First-principles data

## orthorhombic Sn₄Cu (Ccce, #68)
MACE-MPA-0 (machine-learned potential) results
remark: without LO-TO splitting
highest-frequency Γ mode without LO–TO splitting: 136 1/cm

## orthorhombic TaVO₄(100) surface (Cmmm, #65), t_film = 6.6 Å
DFT (LDA) results
magnetic moment per atom: 0.27 μB per atom

## Ga4Al2P3N3 (C222)
DFT (r2SCAN) results
Γ-point frequency of the computational cell's topmost phonon branch: 609.6 1/cm
excess enthalpy over a mechanical mixture of I4̄m2 Ga₂AlN₃ and I4̄m2 Ga₂AlP₃: 191.8 meV per atom

## tetragonal CuO (P4₂/mmc, #131)
DFT (PBEsol) results
lattice parameter along the a axis: 2.897 Å
length of lattice vector c: 5.103 Å

## PtZrSe₂Te₂, isolated sheet
DFT (PBEsol) results
remark: doubtful
conduction band minimum below the vacuum level: 4.52 eV

## Bi3SbPO4Cl (Cm)
DFT (PBE) results
remark: doubtful
hole conductivity effective mass (directional harmonic mean): 1.093 m₀

## monoclinic GeSiO₄(001) surface (P2₁/c, #14), t_film = 9.4 Å
DFT (r2SCAN) results
remark: doubtful: it includes the strain energy of another functional's geometry
surface energy γ: 1.79 J/m2

## MnBi2Te4, neutral Te vacancy (next to 3 Bi) in a sheet, 28-atom cell, from the pure elements
DFT (PBEsol) results
energy of formation: 1.22 eV

## tetragonal GaInSc₂N₄(110) surface (P4/mmm, #123), t_film = 9.0 Å
MACE-MPA-0 (machine-learned potential) results
surface energy γ: 0.93 J/m2

## monoclinic ZrHf₅CN₅ (Cm, #8)
DFT (PBEsol) results
formation energy: -1.85 eV per atom

## trigonal In₄B₄N₄As₃P (P3m1, #156)
DFT (LDA) results
remark: doubtful: it includes the strain energy of another functional's geometry
excess enthalpy over a mechanical mixture of P3m1 InBNP and P3m1 InBNAs: 0.112 meV per atom

## orthorhombic Co₂MoB₄(001) surface (Immm, #71), t_film = 12.3 Å
DFT (PBEsol) results
density of states within about 0.2 eV of the Fermi energy: 0.412 states/eV per atom

## monoclinic Ga₃In₂AlN₆ (Cm, #8)
MACE-MPA-0+D3(BJ) (machine-learned potential) results
mean atomic volume: 12.5 A^3/atom

## tetragonal GeSi₂N₄ (I4̄2d, #122), B_Si center, 1/8 substitution
DFT (PBE) results
calculated widest band gap in the vicinity of the Fermi level: 3.184 eV
calculated highest occupied to lowest unoccupied eigenvalue gap: 0.000 eV

## RuRh3Al4 (Im-3m)
DFT (r2SCAN) results
density of states within about 0.4 eV of the Fermi energy: 0.178 states/eV per atom
GH: 127.4 GPa
polycrystalline Young's modulus (Hill): 320.0 GPa
excess enthalpy over a mechanical mixture of Pm3̄m RhAl and Pm3̄m RuAl: -56.32 meV per atom
Poisson's ratio (Voigt–Reuss–Hill average): 0.256
polycrystalline longitudinal sound velocity: 6.896 km/s

## CsI, (110)-oriented film, around 11 angstroms thick, outermost cesium swapped out for thallium
DFT (PBE) results
mean NN distance: 3.557 Å
geometric thickness (center to center of the outermost atoms): 7.625 Å
shortest interatomic distance between a substituted site and the remainder of the film: 3.437 Å

## monoclinic TiWHf₂C₄(010) surface (C2/m, #12), t_film = 4.8 Å
DFT (PBE) results
mean NN distance: 2.138 Å
z_max − z_min of the slab's atomic positions: 3.328 Å
smallest interatomic separation: 2.053 Å

## orthorhombic HfGeO₄ (Cmmm, #65), In_Ge center, 1/4 substitution
DFT (PBE) results
lattice parameter along the a axis: 6.690 Å
b: 6.745 Å
length of lattice vector c: 3.136 Å
doped-site bond distance d_avg, averaged over the 6 nearest neighbours: 2.177 Å
relative change in volume per atom: 4.185 %

## monoclinic WTa₂CN₂ (Pm, #6)
DFT (r2SCAN) results
lattice parameter along the a axis: 5.174 Å
b: 2.889 Å
length of lattice vector c: 5.238 Å
mass density: 14.27 g/cm^3
mean NN distance: 2.079 Å
mean interatomic distance between tungsten and its 6 nearest neighbouring atoms: 2.147 Å

## nadorite (PbSbO₂Cl), (100) face, t_film = 11.4 Å
DFT (PBEsol) results
conduction band minimum below the vacuum level: 4.57 eV

## trigonal WNbS₃Se (P3m1, #156)
optB86b-vdW results
remark: doubtful
density of states within about 0.4 eV of the Fermi energy: 0.389 states/eV per atom

## monoclinic Al₁₂As₉Sb₂P (Pm, #6)
GFN1-xTB (tight binding) results
excess enthalpy over a mechanical mixture of Pmm2 Al₄As₃Sb and Pmm2 Al₄As₃P: -5.255 meV per atom

## orthorhombic NiCoSi₂ (Pmc2₁, #26), neutral V_Si center (next to 4 Co, 2 Ni and 2 Si), 32-atom cell, chemical potentials of the pure elements
DFT (r2SCAN) results
remark: doubtful: it includes the strain energy of another functional's geometry
energy of formation: 3.05 eV

## Ti2NiSn (Ama2), (100) surface, 4.6 Å film
DFT (PBE) results
workfunction: 4.24 eV